First-principles data

NaYP4O12 in P21/c, monoclinic | r²SCAN shifted to the HSE06 gap | zero-frequency electronic refractive index 1.60 | high-frequency relative permittivity 2.55 | refractive index at a wavelength of 589 nm 1.61 | double refraction at long wavelengths 0.030 | birefringence Δn at 589 nm 0.031 | V-number 79
C12H28O4P2PtS4 in P-1, triclinic | r²SCAN+rVV10 shifted to the HSE06 gap | zero-frequency electronic refractive index 1.75 | high-frequency relative permittivity 3.05 | refractive index at a wavelength of 589 nm 1.78 | double refraction at long wavelengths 0.172 | birefringence Δn at 589 nm 0.198 | V-number 31
C14H32B2MnO18 in P-1, triclinic | r²SCAN+rVV10 shifted to the HSE06 gap | zero-frequency electronic refractive index 1.61 | high-frequency relative permittivity 2.59 | refractive index at a wavelength of 589 nm 1.63 | double refraction at long wavelengths 0.236 | birefringence Δn at 589 nm 0.261 | V-number 36
Mg3Ti2O7 in Cmc21, orthorhombic | r²SCAN shifted to the HSE06 gap | zero-frequency electronic refractive index 2.08 | high-frequency relative permittivity 4.33 | refractive index at a wavelength of 589 nm 2.14 | double refraction at long wavelengths 0.020 | birefringence Δn at 589 nm 0.020 | V-number 24